Simulation summary

compound & method & calculated min. direct gap [eV] & experiment \\
\hline
B1 zinc sulfide & DFT-HSE06 & 3.441 & ZnS (cubic, F-43m): band gap 3.8 eV (single crystal) \\